First-principles data

NaCl-type MgO with 2 Be substituted for Mg per 16 formula units, single quasirandom P1 structure, (111) thin film at a biaxial misfit strain of -2%, pseudocubic lattice parameters a ≤ b ≤ c; DFT-LDA (remark: the same calculation in r2SCAN+rVV10 missed its lab check; r2SCAN+rVV10 missed a lab check of how strain shifts anatase's soft mode); soft-mode frequency along the c axis 491 1/cm